{"compound": "solid MgO", "space_group": "Fm-3m", "system": "etch reaction MgO(s) + 2 HCl(g) + 2 NMe3(g) → MgCl2(NMe3)2(g) + H2O(g)", "method": "rev-vdW-DF2//r²SCAN+rVV10", "remark": "only r2SCAN+rVV10 has a lab check's verdict", "overall reaction energy per atom removed [eV]": -1.12}
{"compound": "sixfold-coordinated site on GaF3(01-12)", "system": "reaction Ga* + 3 F* + C2H6(g) → Ga vacancy + GaF2(C2H5)(g) + HF(g) at a top Ga atom (originally bonded to 6 F), surface area of 2.01 nm² per cell", "method": "HSE06-D3(BJ)//r²SCAN+rVV10", "remark": "r2SCAN+rVV10 missed its lab check on which materials etch", "overall reaction energy per atom removed [eV]": 4.61}
{"compound": "fluorinated m-HfO2(-111) with 18.3 F/nm²", "system": "reaction Hf* + 4 F* + 3 CH3COOH(g) → Hf vacancy + HfF(CH3COO)3(g) + 3 HF(g) at a top Hf atom (originally bonded to 6 F; already out on the surface, 6.3 Å from its lattice site), reconstructed surface, 1.31 nm² cell", "method": "ωB97M-V//r²SCAN+rVV10", "remark": "r2SCAN+rVV10 missed its lab check on which materials etch; the last uptake includes an O atom's return to its site; the surface has many rebuilt forms, and lower ones may exist; the surface is metastable, as it has a lower form", "overall reaction energy per atom removed [eV]": 2.60}
{"compound": "(111) SrF2 surface", "system": "reaction Sr* + 2 F* + 2 iPrOH(g) → Sr vacancy + Sr(OiPr)2(g) + 2 HF(g) at a top Sr atom (originally bonded to 7 F), surface area of 1.29 nm² per cell", "method": "HSE06-D3(BJ)//r²SCAN+rVV10", "remark": "r2SCAN+rVV10 missed its lab check on which materials etch", "overall reaction energy per atom removed [eV]": 7.97}
{"compound": "bare (110) surface of rutile GeO2", "system": "reaction Ge* + 4 HCOOH(g) → Ge vacancy holding 4 H + Ge(HCOO)4(g) at a top Ge atom (originally bonded to 5 O), surface area of 1.43 nm² per cell", "method": "ωB97M-V//r²SCAN+rVV10", "remark": "r2SCAN+rVV10 missed its lab check on which materials etch; sensitive to the slab's thickness", "overall reaction energy per atom removed [eV]": -1.32}
{"compound": "YF3(010) slab with one more YF3 unit", "system": "reaction Y* + 3 F* + 3 HCl(g) → YCl3(g) + 3 HF(g) at the added Y atom (originally bonded to 6 F), surface area of 1.66 nm² per cell", "method": "ωB97M-V//r²SCAN+rVV10", "remark": "r2SCAN+rVV10 missed its lab check on which materials etch", "overall reaction energy per atom removed [eV]": 3.53}
{"compound": "(-111) HfF4 surface", "system": "reaction Hf* + 4 F* + 2 Sn(acac)2(g) → Hf vacancy + HfF2(acac)2(g) + 2 SnF(acac)(g) at a top Hf atom (originally bonded to 6 F), surface area of 1.78 nm² per cell", "method": "RPBE//r²SCAN+rVV10", "remark": "r2SCAN+rVV10 missed its lab check on which materials etch", "overall reaction energy per atom removed [eV]": 0.21}
{"compound": "bare hexagonal La2O3(0001)", "system": "reaction La* + 3 HCl(g) + 2 CO(g) → La vacancy holding 3 H + LaCl3(CO)2(g) at a top La atom (originally bonded to 6 O), 1.20 nm² cell", "method": "ωB97M-V//r²SCAN+rVV10", "remark": "not checked against measurements; the last uptake includes an O atom's return to its site", "overall reaction energy per atom removed [eV]": -1.79}
{"compound": "bare α-Al2O3(0001)", "system": "reaction Al* + 3 HCl(g) + 2 THF(g) → Al vacancy holding 3 H + AlCl3(THF)2(g) at a top Al atom (originally bonded to 3 O), 1.37 nm² cell", "method": "RPBE//r²SCAN+rVV10", "remark": "not checked against measurements", "overall reaction energy per atom removed [eV]": -2.33}
{"compound": "ScF3(100) at its fivefold site", "system": "reaction Sc* + 3 F* + NH3(g) → Sc vacancy + ScF2(NH2)(g) + HF(g) at a top Sc atom (originally bonded to 5 F), surface area of 1.62 nm² per cell", "method": "rev-vdW-DF2//r²SCAN+rVV10", "remark": "r2SCAN+rVV10 missed its lab check on which materials etch; includes a rearrangement of the surface; the vacancy's form may be peculiar to r2SCAN+rVV10", "overall reaction energy per atom removed [eV]": 6.29}
{"compound": "amorphous ZrF4", "system": "reaction Zr* + 4 F* + 3 SiBr4(g) → Zr vacancy + ZrFBr3(g) + 3 SiFBr3(g) at a top Zr atom (originally bonded to 6 F), 1.39 nm² cell", "method": "rev-vdW-DF2//r²SCAN+rVV10", "remark": "r2SCAN+rVV10 missed its lab check on which materials etch; one site of one small amorphous model", "overall reaction energy per atom removed [eV]": 1.61}